Within B1WC, P_As^× in Al6P3AsSb2 (#156) (48 atoms per supercell) is found to have a calculated widest DOS gap near the Fermi level EF of 0.976 eV and a calculated HOMO-LUMO energy gap ΔEHL of 0.976 eV.

a Pd8Cr(100) slab (#139) (d_slab = 16.4 Å) was studied in DFT (r2SCAN) (remark: not the ground state), where its DOS near EF (about ±0.2 eV) equals 1.508 states/eV per atom, its spin polarization near the Fermi level equals 45.18 % and its largest atomic spin magnetic moment equals 3.380 Bohr magnetons.

Pb7CaSe8 (#42) (close dopant pair) was studied in hybrid DFT (HSE06), where its calculated widest DOS gap near the Fermi level EF equals 0.957 eV and its calculated HOMO-LUMO energy gap ΔEHL equals 0.957 eV.

a Co4Ir3(001) slab (#2) (d_slab = 11.6 Å) was studied in hybrid DFT (HSE06) (remark: doubtful: the cells may be in different spin or electronic states, so their differences needn't come from the stated change), where its total magnetic moment per atom equals 1.6 Bohr magnetons per atom.

Within DFT-PBEsol, H_i^× in Zr3YN4 (#65) (32 atoms per supercell) is found to have a DOS near EF (about ±0.4 eV) of 0.278 states/eV per atom.

Within hybrid DFT (HSE06), CuCo3 (#187) is found to have a formation energy of 0.0 eV atom⁻¹.

Al5InPAs5 (#156) was studied in hybrid DFT (HSE06), where its calculated widest DOS gap near the Fermi level EF equals 1.726 eV and its calculated HOMO-LUMO energy gap ΔEHL equals 1.726 eV.

A thin film exposing the (10-10) face of CuCoRu (around 9 angstroms thick, outermost copper swapped out for platinum) was studied in hybrid DFT (HSE06) (remark: doubtful), where its electron work function equals 4.7 eV.